[r2SCAN] LiCaSnN [I4mm]: reflectance (λ = 450 nm) = 36 %, reflectance (λ = 550 nm) = 37 %, reflectance (λ = 633 nm) = 54 %, reflectance (λ = 650 nm) = 55 %
[r2SCAN] hexagonal CuGa₂PdTi₂ [P-6m2, no. 187]: reflectance (λ = 450 nm) = 45 %, reflectance (λ = 550 nm) = 53 %, reflectance (λ = 633 nm) = 57 %, reflectance (λ = 650 nm) = 58 %
[r2SCAN] Au11Bi3 [Immm]: reflectance (λ = 450 nm) = 62 %, reflectance (λ = 550 nm) = 69 %, reflectance (λ = 633 nm) = 70 %, reflectance (λ = 650 nm) = 70 %
[r2SCAN] Ru2TiGe [P4/mmm]: reflectance (λ = 450 nm) = 57 %, reflectance (λ = 550 nm) = 53 %, reflectance (λ = 633 nm) = 52 %, reflectance (λ = 650 nm) = 52 %
[r2SCAN] cubic AgCu₄Sn [F-43m, no. 216]: reflectance (λ = 450 nm) = 62 %, reflectance (λ = 550 nm) = 64 %, reflectance (λ = 633 nm) = 70 %, reflectance (λ = 650 nm) = 68 %
[r2SCAN] orthorhombic Ga₅Rh₆Sc [Cmmm, no. 65]: reflectance (λ = 450 nm) = 46 %, reflectance (λ = 550 nm) = 44 %, reflectance (λ = 633 nm) = 45 %, reflectance (λ = 650 nm) = 46 %
[r2SCAN] tetragonal GaHf₉In₂ [P4/mmm, no. 123]: reflectance (λ = 450 nm) = 53 %, reflectance (λ = 550 nm) = 57 %, reflectance (λ = 633 nm) = 65 %, reflectance (λ = 650 nm) = 65 %
[r2SCAN] Ta2IrPd [P4/mmm]: reflectance (λ = 450 nm) = 54 %, reflectance (λ = 550 nm) = 57 %, reflectance (λ = 633 nm) = 58 %, reflectance (λ = 650 nm) = 59 %
[r2SCAN] Ti2CrCo [P4/mmm]: reflectance (λ = 450 nm) = 53 %, reflectance (λ = 550 nm) = 53 %, reflectance (λ = 633 nm) = 54 %, reflectance (λ = 650 nm) = 54 %
[r2SCAN] tetragonal Ca₄Pt₅Y [P4/mmm, no. 123]: reflectance (λ = 450 nm) = 57 %, reflectance (λ = 550 nm) = 68 %, reflectance (λ = 633 nm) = 74 %, reflectance (λ = 650 nm) = 75 %
[r2SCAN] tetragonal La₂Pt₂Sn [P4/mbm, no. 127]: reflectance (λ = 450 nm) = 47 %, reflectance (λ = 550 nm) = 45 %, reflectance (λ = 633 nm) = 43 %, reflectance (λ = 650 nm) = 44 %
[r2SCAN] orthorhombic dicobalt nitride [Pnnm, no. 58]: reflectance (λ = 450 nm) = 56 %, reflectance (λ = 550 nm) = 60 %, reflectance (λ = 633 nm) = 62 %, reflectance (λ = 650 nm) = 62 %
[r2SCAN] tetragonal CaMg₄Sn₃ [P4/mmm, no. 123]: reflectance (λ = 450 nm) = 58 %, reflectance (λ = 550 nm) = 54 %, reflectance (λ = 633 nm) = 51 %, reflectance (λ = 650 nm) = 50 %
[r2SCAN] NiMn2S4 [Fd-3m]: reflectance (λ = 450 nm) = 41 %, reflectance (λ = 550 nm) = 30 %, reflectance (λ = 633 nm) = 33 %, reflectance (λ = 650 nm) = 33 %
[r2SCAN] CaZr5N6 [C2/m]: reflectance (λ = 450 nm) = 7 %, reflectance (λ = 550 nm) = 80 %, reflectance (λ = 633 nm) = 87 %, reflectance (λ = 650 nm) = 88 %
[r2SCAN] cubic CuNiPdSn [F-43m, no. 216]: reflectance (λ = 450 nm) = 39 %, reflectance (λ = 550 nm) = 51 %, reflectance (λ = 633 nm) = 51 %, reflectance (λ = 650 nm) = 52 %